DFT results

Q: What does r2SCAN+rVV10 give for the band of the symmetric C-H stretch of CH3 bonded to Si (2 modes per cell) at the reacting site after the step SiMe3* → SiMe2* + Me* (earlier: SiMe3(NMe2) dissociates at its bond to NMe2) on adsorbate-free Al(111) (1.1 nm² supercell) (remark: such values missed their lab check in r2SCAN+rVV10; the product may have lower forms)?
A: The harmonic wavenumber of the band's lowest mode is 2986 cm-1 and the harmonic wavenumber of the band's highest mode is 2990 cm-1.

Q: What does HSE06 ΔSCF on r2SCAN geometries give for N on Se's site in zinc-blende ZnSe (space group F-43m) (charge -1, atom: Se with 4 Zn at 2.44 to 2.55 Å, 3.9 Å from the defect) (remark: such values missed their lab check, which had only other elements)?
A: The core-level Se 3d binding-energy shift (relative to the perfect crystal) is -0.42 eV.

Q: What does HSE06 hybrid DFT give for interstitial F in HfZrO4 (space group P-1) (an ordered alloy, with the pure elements as reservoirs) (remark: a lower state may be missing; the guest may have taken a host atom's site; not checked against measurements)?
A: The formation energy with Fermi level at valence band top (charge +3) is -3.74 eV.

Task: estimate the RPBE on rescaled r2SCAN geometries result for B trapped at a vacancy of Al in Ti2AlN (space group P63/mmc) (remark: not checked against measurements).
Answer: log10 of the vacancies per host atom needed to trap half of the B (100 °C) -25.8, log10 of the vacancies per host atom needed to trap half of the B (400 °C) -15.2 and log10 of the vacancies per host atom needed to trap half of the B (800 °C) -10.3

Q: What does DD-PBE0 on HSE06 geometries give for the As–Te complex (As<sub>Ga</sub>–Te<sub>As</sub>) in zinc blende GaAs (space group F-43m) (charge 0, spin 1/2, about C3v symmetry, nucleus: As with 4 Ga at 2.45 to 2.46 Å, 6.15 Å from the atom with the most spin, mean of 6 alike) (remark: rough, as it's sensitive to the k-mesh)?
A: The quadrupole coupling eQVzz/h of ⁷⁵As is 6.18 MHz.

Task: estimate the r2SCAN-D4//ωB97X-D3(BJ) result for gaseous V(NtBu)Cl3 (name: (tert-butylimido)trichlorovanadium) (remark: not checked against measurements; the double hybrid and the other functionals disagree).
Answer: vertical ionization energy 9.60 eV, adiabatic electron affinity 2.43 eV and anion vertical detachment energy 2.84 eV

Task: estimate the ωB97M-V//r2SCAN+rVV10 result for the reaction Co(OH)* + Cl* → Co vacancy + CoCl(OH)(g) at a top Co atom (originally bonded to 5 Cl) on CoCl<sub>2</sub>(10-14) slab (surface unit cell of 1.49 nm²) (remark: not checked against measurements).
Answer: desorption energy of the etch product 3.63 eV

Task: estimate the HSE06 ΔSCF on r2SCAN+rVV10 geometries result for a Si atom (in SiH2; bonded to 2 H, and to Cl and Si of the surface) of reacted SiH2 (turned into ClH2Si (with Cl from the slab, on Si)) on Si(100)-(2×1), with one Cl on each dimer atom (coverage 0.85 per nm²) (remark: not checked against measurements; other products may be lower).
Answer: core-level Si 2p3/2 binding-energy shift (relative to Si bonded to 2 H in gaseous SiH2) -2.06 eV